{"formula": "magnesium rhodium gallium silicide (Mg4Rh2GaSi)", "sg": "P-6m2, #187", "xc": "r²SCAN", "density of states at the Fermi level [per eV per atom]": 0.42}
{"formula": "lithium vanadium chloride (LiVCl3)", "sg": "C2/m, #12", "xc": "HSE", "calculated E_g^dir [eV]": 4.45}
{"formula": "ZnInAlTe2Se2", "sg": "P1, #1", "xc": "r2SCAN+rVV10", "calculated direct band gap with SOC [eV]": 1.59}
{"formula": "strontium magnesium manganese oxide (Sr3MgMn2O7)", "sg": "Pmm2, #25", "xc": "r2SCAN+U", "3d orbital population per Mn atom (occupied states)": 5.0, "normalized first moment of the occupied Mn 3d projected density of states about E_F [eV]": -4.47, "2p orbital population per O atom (occupied states)": 5.3, "normalized first moment of the occupied O 2p projected density of states about E_F [eV]": -3.84}
{"formula": "calcium lead titanium oxide (CaPbTi2O6)", "sg": "Amm2, #38", "xc": "r²SCAN", "CBM effective mass [m0]": 1.10}
{"formula": "Ag-Au-Bi compound AgAu4Bi", "sg": "F-43m, #216", "xc": "r²SCAN", "density of states at the Fermi level [per eV per atom]": 0.29}
{"formula": "Sc5IrGa4", "sg": "P4/mmm", "xc": "r²SCAN", "4p orbital population per Ga atom (occupied states)": 2.4, "normalized first moment of the occupied Ga 4p projected density of states about E_F [eV]": -2.75}
{"formula": "Ca2Ru2Ge2C", "sg": "C2/m, #12", "xc": "r²SCAN", "elastic constant C44 [GPa]": 62.7, "elastic constant C55 [GPa]": 47.0, "elastic constant C66 [GPa]": 49.3, "elastic constant C15 [GPa]": 11.8, "elastic constant C25 [GPa]": 9.9, "elastic constant C35 [GPa]": -14.5}
{"formula": "NaCl-type neptunium phosphide", "xc": "r²SCAN", "magnetization [T]": 0.95, "P(E_F) [%]": 48}
{"formula": "Sc3GaN", "sg": "Pm-3m", "xc": "r²SCAN", "Sc 3d partial density of states at the Fermi level per eV per Sc atom": 0.69, "Ga 4s partial density of states at the Fermi level per eV per Ga atom": 0.00, "Ga 4p partial density of states at the Fermi level per eV per Ga atom": 0.006, "N 2p partial density of states at the Fermi level per eV per N atom": 0.023}
{"formula": "Ba-Pt compound Ba5Pt2", "sg": "C2/c, #15", "xc": "r²SCAN", "plasma energy [eV]": 1.37, "RMS Fermi velocity [×10⁵ m/s]": 2.02, "product of resistivity and mean free path [×10⁻¹⁶ Ω m²]": 58.0, "minimum unscreened plasma frequency [eV]": 1.26, "maximum plasma energy ħω_p [eV]": 1.48, "resistivity scaling figure of merit ρλ for the best axis [×10⁻¹⁶ Ω m²]": 49.3}
{"formula": "lead mercury neptunium bromide (PbHgNpBr6)", "sg": "P-31c, #163", "xc": "r2SCAN+rVV10", "zz component of the Pb electric-field-gradient tensor in its principal axis system [×10²¹ V/m²]": 1.54, "η_Q(Pb)": 0.00, "zz component of the Hg electric-field-gradient tensor in its principal axis system [×10²¹ V/m²]": 0.00, "zz component of the Br electric-field-gradient tensor in its principal axis system [×10²¹ V/m²]": -11.4, "η_Q(Br)": 0.46, "Br NQCC (absolute value) [MHz]": 85.3}